Calculated properties

With r2SCAN+rVV10, we obtain for a single Co adatom on Co(0001) with Zr in a quarter of its top layer (remark: not checked against measurements; the added element's arrangement is assumed) a hopping diffusion barrier in the easiest direction of 0.941 eV and a barrier for exchange with a surface atom of 1.493 eV.